DFT results

Q: What does ωB97M-V//r2SCAN+rVV10 give for the etch step (*N)2(*NH)SiF + HF(g) + NH3(g) → (*N)(*NH)SiF2 + *NH + NH3(g) (HF breaking the Si-N back bond (to *N), with NH3 as the proton's relay) on β-Si3N4(0001) terminated with 6.0 NH2/nm² and 6.0 NH/nm² (A = 1.50 nm² per surface cell) (remark: not checked against measurements; a better way to the gas may need less)?
A: The desorption energy of the gaseous product is 0.23 eV.

Task: estimate the rev-vdW-DF2//r2SCAN+rVV10 result for the reaction O-AlEt2* + H2O2 → O-AlEt(OOH)* + C2H6 (co-reactant's ligand exchange; following O-H* + AlEt3 → O-AlEt2* + C2H6; the grafted Al is bonded to one O and one OH of the surface) on α-cristobalite SiO2(101) at a hydroxyl coverage of 4.9 nm⁻² (one OH per silanol Si) (lateral cell size 1.63 nm²) (remark: not checked against measurements; includes a rearrangement after desorption).
Answer: desorption energy of the gaseous product -0.10 eV